{"formula": "CoCl2 adsorbed on Al/Co-terminated CoAl(110) precovered with 6.6 H per nm²", "case": "0.91 nm² cell", "xc": "rev-vdW-DF2", "remark": "this method missed its lab check on clean surfaces; it may split as it lands", "adsorption energy penalty vs. the clean surface (positive = weaker binding) [eV]": 0.31}
{"formula": "the gas-phase protolysis WHBr4 + H2 → WH2Br3 + HBr", "xc": "r²SCAN-D4//ωB97X-D3(BJ)", "remark": "the same calculation in ωB97M-V missed its lab check on transition metals' reaction enthalpies; strong spin-orbit coupling is left out", "ΔH_rxn at 298 K [kJ mol⁻¹]": 83.1}
{"formula": "gas-phase addition Mo((CH3)3CN)2Cl2 + H2 → MoH((CH3)3CNH)((CH3)3CN)Cl2", "xc": "PBE0-D3(BJ)//ωB97X-D3(BJ)", "remark": "not checked against measurements", "enthalpy of activation at 298 K (singlet pathway, from separated reactants) [kJ mol⁻¹]": 133.2}
{"formula": "NiSi", "sg": "Pnma", "case": "MnP-type structure, axes b < a < c, in uniaxial strain normal to (001), lateral lattice held", "xc": "DFT-r2SCAN", "remark": "the structure may change to another form before the highest stress; past the first instability in r2SCAN", "ΔV/V_0 at 30% tensile strain [%]": 30.0, "ΔV/V_0 at 33% tensile strain [%]": 33.0, "ΔV/V_0 at 34.5% tensile strain [%]": 34.5, "ΔV/V_0 at 36% tensile strain [%]": 36.0}
{"formula": "amorphous mixed oxide of indium, gallium and zinc in the atomic proportions 1:3:6", "case": "O atom (neighbours Ga at 1.86 Å (which has 4 O), Ga at 1.87 Å (3 O), Zn at 1.96 Å (5 O); 3.31 Å from the defect) at an O vacancy holding one H (charge 0; as H on metal; the missing O was bonded to 1 In, 1 Ga and 1 Zn; nearest metals Ga at 2.1 Å, Zn at 2.2 Å, In at 2.2 Å, Zn at 3.3 Å and Zn at 3.5 Å)", "xc": "HSE06 on r²SCAN geometries", "remark": "a learned potential made the glass; it may ionize in a larger cell; this form is never the stable one in HSE06", "atomic s spin population ρ_s in the PAW sphere [electrons]": 0.009, "p contribution to the atom's net spin in its projector augmented-wave (PAW) sphere [electrons]": 0.039}
{"formula": "amorphous SiO2 with 4.1 OH per nm²", "case": "C atom (in a molecule with no bond to the surface; bonded to 3 H and C; one of 2 alike) of intact adsorbed iPrOH, coverage 0.69 per nm²", "xc": "HSE06 ΔSCF on r²SCAN+rVV10 geometries", "remark": "not checked against measurements; one small patch, and a learned potential made the glass; the surface is metastable, as it has a lower form", "C 1s BE shift relative to C bonded to 3 H and C in isolated gas-phase IPA, 2-atom average [eV]": -0.53}
{"formula": "gaseous Ni(EtCp)2", "case": "name: bis(ethylcyclopentadienyl)nickel", "xc": "G0W0@ωB97X-D3(BJ)//ωB97X-D3(BJ)", "remark": "not checked against measurements", "binding energy of occupied level 13, counted from the highest, with levels of like energy grouped [eV]": 12.2, "binding energy of occupied level 14, counted from the highest, with levels of like energy grouped [eV]": 12.2, "binding energy of occupied level 15, counted from the highest, with levels of like energy grouped [eV]": 12.5, "binding energy of occupied level 16, counted from the highest, with levels of like energy grouped [eV]": 12.9, "binding energy of occupied level 17, counted from the highest, with levels of like energy grouped [eV]": 13.0, "binding energy of occupied level 18, counted from the highest, with levels of like energy grouped [eV]": 13.0}
{"formula": "the reaction SiH3SiH2* → SiH3* + SiH2* on Si-terminated Mo3Si(110) precovered with 5.9 O per nm²", "case": "1.35 nm² cell", "xc": "optB88-vdW//rev-vdW-DF2", "remark": "not checked against measurements; the layer rearranges into a higher form than its reference, and a lower one may exist; an adsorbate has partly split", "reaction energy with each species adsorbed separately [eV]": -0.21}